When the (10-10) face of Sc2InN (P63/mmc) (14.0 Å slab) is calculated with DFT-LDA, the work function Φ is 2.77 eV.
We ran HISS on a (001) slab of Rh4Pd (~14 Å slab cut parallel to {110} of the cubic parent structure, with Co occupying the outermost Rh sites) (remark: doubtful) and found that its work function Φ is 4.40 eV.
We ran DFT (PBEsol) on the (1 1 0) face of LiScPdGe (F-43m) (8.8 Å slab) and found that its work function Φ is 2.90 eV.
We ran hybrid DFT (HSE06) on the (0 0 1) face of BaRh4Sn6 (I-42m) (4.8 Å slab) and found that its work function Φ is 4.54 eV.
When the (10-10) face of Ca2LaGa6 (P6/mmm) (19.1 Å slab) is calculated with hybrid DFT (HSE06), the work function Φ is 4.17 eV.
We ran DFT (PBEsol) on the (1 0 0) face of RuFeSi (Cmcm) (5.7 Å slab) and found that its work function Φ is 4.94 eV.
When the (100) surface of ZrTi2In5 (I4/mmm) (8.5 Å film) is calculated with hybrid DFT (HSE06), the work function Φ is 4.25 eV.
When the (1 1 0) face of Ta8Nb (I4/mmm) (13.9 Å slab) is calculated with mBEEF, the work function Φ is 4.75 eV.
We ran r2SCAN+SOC on Se substituting for Sb in a sheet of GeSbTe3 (1 in 8) and found that its work function Φ is 4.96 eV.
When the (1 0 0) face of SnSi4C (Imm2) (5.4 Å slab) is calculated with DFT (PBEsol), the work function Φ is 4.92 eV.
We ran DFT (PBEsol) on the (11-20) surface of Mg2YPd4Al (R-3m) (6.8 Å film) and found that its work function Φ is 3.94 eV.
When the (1 0 0) face of Ta5Ru (C2/m) (9.7 Å slab) is calculated with DFT (r2SCAN), the work function Φ is 4.01 eV.